Simulation summary

When a free-standing 0.74 nm thick (111) film of NiAl [Pm-3m] (9 atomic layers, both faces Al-terminated, with 7.1 Cl atoms/nm² adsorbed in an ordered layer on the top face, 300 K, current along [10-1], by projection on atomic spheres) is calculated with r²SCAN, the ballistic conductance projected onto the Cl adsorbate, normalized to the total is 1.7 %, the relative contribution of atomic layer 1 from the top (aluminum) to the ballistic conductance is 2.0 %, the relative contribution of atomic layer 2 from the top (nickel) to the ballistic conductance is 18.6 %, the relative contribution of atomic layer 3 from the top (aluminum) to the ballistic conductance is 2.3 %, the relative contribution of atomic layer 4 from the top (nickel) to the ballistic conductance is 22.9 % and the relative contribution of atomic layer 5 from the top (aluminum) to the ballistic conductance is 1.8 %.
When a freestanding [100]-oriented nanowire, 1.27 nm in diameter, of Al [Fm-3m, No. 225] (32 atoms per repeat, 300 K, current along the wire, by projection on atomic spheres) is calculated with r²SCAN, the ballistic conductance projected onto the under-coordinated atoms, normalised to the total is 68.0 %.